First-principles data

With r²SCAN ΔSCF on r²SCAN+rVV10 geometries, we obtain for a surface Pd atom (bonded to 9 Pd, and to Ga of the adsorbate; level with the adsorbate-free surface's top heavy atom; one of 3 alike) beside reacted GaEt3 (split into C2H5Ga (on Pd) and 2 × C2H5 (on Pd)) on adsorbate-free Pd (111) facet (adsorption density 0.95 nm⁻²) (remark: its lab check passed, but had no case like this; other products may be lower) a Pd 3d5/2 BE (vs. E_F, one-point calibration to experiment) of 335.43 eV, a ΔE_B(Pd 3d5/2) relative to the substrate line of 0.35 eV, a Pd 3d5/2 initial-state shift vs. the substrate line of -0.08 eV and a final-state component of the Pd 3d5/2 CLS (referenced to the substrate line) of 0.43 eV.